{"compound": "Si2N2O (amorphous)", "system": "reaction Si-O + CH3OH → Si-OCH3 + H-O of one molecule with one Si-O bond, at the saddle point for cleaving one typical 1.64 Å bond of a 114° Si–O–Si bridge, attacked Si center with 1 O and 3 N ligands, leaving O linked to 2 Si", "method": "r2SCAN+rVV10", "remark": "a learned potential made the glass; the attacked bond doesn't fully break; a higher saddle may lie on the way", "imaginary wavenumber with the rest of the glass held still [cm-1]": 404, "distance from the attacked Si to the leaving O [Å]": 2.04, "distance from the attacked Si to the molecule's O [Å]": 1.80, "distance from the molecule's O to the transferred H [Å]": 1.37, "distance from the leaving O to the transferred H [Å]": 1.06}
{"compound": "bare α-Al2O3(1-102)", "system": "ordered monolayer of the carboxylic acid C7H6O2 (R-COOH → RCOO* + H*, R = phenyl, H* on a surface anion), 2.74 molecules per nm², 2 per cell", "method": "rev-vdW-DF2", "remark": "this kind of calculation missed its lab check; such changes were mostly too negative", "change in work function on coating (the step in the vacuum level, with no band bending) [eV]": -1.10}
{"compound": "cubic Ta", "space_group": "Im-3m, no. 229", "system": "Zn randomly substituted for Ta, concentration of 3.0 per 100 host sites", "method": "GGA-PBEsol", "shortest distance from Zn to the nearest Zn [Å]": 2.77, "shortest distance from Zn to the nearest Ta [Å]": 2.82, "shortest distance from Ta to the nearest Ta [Å]": 2.78}
{"compound": "gas-phase ligand exchange Ru(acac)2(CO)2 + SiH2I2 → Ru(acac)I(CO)2 + SiH2IOC(CH3)(CHC(CH3)(O))", "system": "acac: acetylacetonate", "method": "ωB97X-D3(BJ) (ωB97X-V for some structures)", "activation entropy at 298 K and 1 bar (from separated reactants, singlet path) [J/(mol K)]": -195.5, "zero-point contribution to the activation enthalpy (from separated reactants, singlet path) [kJ/mol]": 1.8}
{"compound": "HfSiO4", "space_group": "I41/amd", "system": "Si on Hf's site next to interstitial H, charge +2, spin 1/2, about C1 symmetry, nucleus: Si with 5 O at 1.68 to 1.92 Å and 1 Si at 2.51 Å, part of the defect, 3.18 Å from the atom with the most spin", "method": "PBEsol on HSE06 geometries", "net spin on the atom (in its Voronoi cell) [electrons]": -0.001}
{"compound": "IrAl", "space_group": "Pm-3m", "system": "Cr migration by the vacancy mechanism, on Ir's site, paired with a vacancy of Ir", "method": "optB86b-vdW on r2SCAN geometries", "remark": "not checked against measurements; an upper bound; activation energies built on it missed their lab check", "migration barrier (in all three dimensions) [eV]": 4.38, "top of the highest hop in which the guest moves (above the lowest guest-vacancy pair) [eV]": 2.72}
{"compound": "oxygen interstitial in low-density a-InGaZnO4 with a density of 5.53 g cm⁻³", "method": "HSE06 (relaxed in HSE06)", "remark": "a learned potential made the glass; not checked against measurements, and a related check on crystals missed", "standard deviation over sites of the effective correlation energy U [eV]": 0.36}
{"compound": "AlN", "system": "Ti_{Al}–Ca_{Al} complex, charge +1, spin 1/2, about C1 symmetry, nucleus: Al with 4 N at 1.85 to 1.90 Å, 1.9 Å from the atom with the most spin, the lower in isotropic coupling's size of 2 such", "method": "HSE", "remark": "the isotropic part lacks core polarization", "isotropic ²⁷Al hyperfine coupling a [MHz]": -27.2, "axial ²⁷Al hyperfine coupling b (A∥ = a + 2b) [MHz]": 0.80}
{"compound": "trifluoroacetylacetone (enol) adsorbed on bare monoclinic HfO2(-111)", "system": "adsorbed as the whole molecule, 0.76 per square nanometre", "method": "r2SCAN+rVV10", "remark": "not checked against measurements; at best metastable, as a reacted form is lower in r2SCAN+rVV10", "adsorption energy (negative if bound) [eV]": -2.27}
{"compound": "initially bare Si(100), with buckled dimers (p(2×2)), after adding 10.2 Cl per nm²", "system": "one impact of a neutral 35 eV Ar atom, incident along the normal, on a line that passes 1.55 Å from Cl 0.7 Å below the top and 1.81 Å from Cl 1.9 Å below the top, slab at 0 K", "method": "r2SCAN molecular dynamics", "remark": "one trajectory, not a mean", "greatest depth of the Ar (below the host's highest atom, negative above it) [Å]": 4.49, "closest approach of the projectile to any Cl atom [Å]": 1.83, "closest approach of the projectile to any Si atom [Å]": 1.88, "greatest recoil energy of any of the slab's Si atoms [eV]": 2.11, "greatest recoil energy of any of the slab's Cl atoms [eV]": 6.40}
{"compound": "a shorted capacitor of wurtzite AlN (0001) between W(110) electrodes", "system": "8 cation planes thick, bcc W strained to fit the film, abrupt single-domain model, polarized from bottom to top, with one N vacancy in the layer of cation plane 6 from the bottom, one per 42 Å², neutral cell, planes counted from the interface that the polarization points away from", "method": "r2SCAN+rVV10", "remark": "not checked against measurements", "defect-induced band shift relative to the Fermi level in cation plane 7 [eV]": -0.92, "defect-induced band shift relative to the Fermi level in cation plane 8 [eV]": -0.25}
{"compound": "interstitial hydrogen in amorphous indium tungsten zinc oxide (In:W:Zn = 3:1:2)", "system": "EF − E_CBM = 0, Δμ = 0 with respect to ½H2", "method": "HSE", "remark": "a learned potential made the glass; the activation energy is too high, to judge by measurements on In-Ga-Zn oxides", "standard deviation over samples of the lowest formation energy plus long-range migration barrier (charge +1) [eV]": 0.05}